Within r2SCAN+rVV10, C13H14O4 (space group P-1) is found to have an electron mass (at 3° from c) of 26 m_e.
Within DFT (r2SCAN), PtScF7 (space group P21/c) is found to have an electron mass (at 13° from c) of 2.4 m_e, an electron mass (along b) of 9.5 m_e and an electron mass (at 13° from the normal to the bc plane) of 11 m_e.
C16H14Cu2I2S2 (space group P-1) was studied in r2SCAN+rVV10, where its electron mass (at 4° from a) equals 7.8 m_e and its electron mass (at 10° from [111]) equals 48 m_e.
Within r2SCAN+rVV10, C3H5LiO4 (space group P21/c) is found to have an electron mass (at 7° from a) of 4.5 m_e, an electron mass (at 7° from the normal to the ab plane) of 9.4 m_e and an electron mass (along b) of 19 m_e.
Within r2SCAN+rVV10, RbInSe2 (space group C2/c) is found to have an electron mass (at 3° from the normal to the ab plane) of 0.31 m_e and an electron mass (across that direction) of 0.23 m_e.
Within DFT (r2SCAN), Na2TiSe3 (space group C2/m) is found to have an electron mass (along a) of 1.5 m_e, an electron mass (along b) of 2.5 m_e and an electron mass (normal to the ab plane) of 10 m_e.
Within r2SCAN+U, La2NiIrO6 (space group P21/c) is found to have an electron mass (at 14° from the normal to the ab plane) of 1.5 m_e, an electron mass (at 14° from a) of 4.0 m_e and an electron mass (along b) of 6.6 m_e.
Within r2SCAN+rVV10, Tl3YPu2Se6 (space group C2/m) is found to have an electron mass (along a) of 6.1 m_e, an electron mass (normal to the ab plane) of 29 m_e and an electron mass (along b) of 38 m_e.
Within r2SCAN+rVV10, C16H20MnN10O4S2 (space group P-1) is found to have an electron mass (along b) of 2.4 m_e, an electron mass (at 23° from [1−11]) of 12 m_e and an electron mass (at 12° from [10−1]) of 41 m_e.
Within DFT (r2SCAN), LiSrAs (space group Pnma) is found to have an electron mass (along b) of 0.23 m_e, an electron mass (along a) of 0.91 m_e and an electron mass (along c) of 1.3 m_e.
Within DFT (r2SCAN), CaAg2MgCl6 (space group R3) is found to have an electron mass (in the ab plane) of 0.40 m_e and an electron mass (along c) of 0.44 m_e.
Within r2SCAN+rVV10, Ru4H3BC12O12 (space group Cm) is found to have an electron mass (at 11° from the normal to the bc plane) of 5.8 m_e, an electron mass (along b) of 15 m_e and an electron mass (at 11° from c) of 34 m_e.